Task: estimate the r²SCAN+rVV10 result for Sn$_{3}$Ba$_{3}$Li [C2/m].
Answer: formation enthalpy -0.77 eV per atom

Task: estimate the DFT (r2SCAN) result for CaBN [Cmcm].
Answer: formation enthalpy -1.03 eV per atom